SrCO3 [R3m] by GAM => heat of formation -2.13 eV atom⁻¹ [experiment: SrCO3 (Pnma): formation enthalpy = -1220.1 kJ/mol (298 K)]
Sc3Y2N5 [C2/m, no. 12] by mBEEF => heat of formation -1.98 eV atom⁻¹
ZnCdMg2S4 [I-42m, no. 121] by r²SCAN+D3(BJ) => heat of formation -1.32 eV atom⁻¹
RuNbAs [F-43m, no. 216] by r2SCAN => heat of formation -0.61 eV atom⁻¹
Bi2In4Ca [C2/m, no. 12] by BLYP (remark: doubtful: it includes the strain energy of another functional's geometry) => heat of formation -0.08 eV atom⁻¹
Pb2Se3S [Fmm2, no. 42] by r2SCAN => heat of formation -0.41 eV atom⁻¹
Pb6SSe3Te2 [C2/m] by MS-PBEl (remark: doubtful: it includes the strain energy of another functional's geometry) => heat of formation -0.43 eV atom⁻¹
AgCu2Ru3 [P3m1, no. 156] by WC (remark: doubtful: it includes the strain energy of another functional's geometry) => heat of formation 0.28 eV atom⁻¹
Na2HOCl [P4mm, no. 99] by MS1 (remark: doubtful: it includes the strain energy of another functional's geometry) => heat of formation -1.58 eV atom⁻¹
PbFCl-type lanthanum fluoride selenide [P4/nmm, no. 129] by r2SCAN => heat of formation -3.36 eV atom⁻¹
In2Au2Y [I4/mmm, no. 139] by PBEsol => heat of formation -0.52 eV atom⁻¹
Al6AsSb5 [P3m1, no. 156] by PBEsol => heat of formation -0.15 eV atom⁻¹